Calculated properties

crystal & system & theory & remark & binding energy E$_{b}$ of the oxygen 1s level with respect to the vacuum level of the surface without adsorbates (calibrated to one measured line) [eV] & XPS chemical shift of O 1s from the substrate component [eV] \\
\hline
aminated m-HfO$_{2}$(001) with 3.8 bridging NH$_{2}$/nm² and 3.8 bridging OH/nm² & surface O atom (bonded to 2 Hf; accepting an H bond from N; 0.9 Å below the adsorbate-free surface's top heavy atom) beside reacted Sn(NMe2)4 (turned into C8H25N4Sn (with H from the slab, on Hf and N)), at a coverage of 0.95/nm² & PBEsol ΔSCF on r2SCAN+rVV10 geometries & its lab check passed, but had no case like this; the surface is metastable, as it has a lower form; other products may be lower & 534.06 & -0.75 \\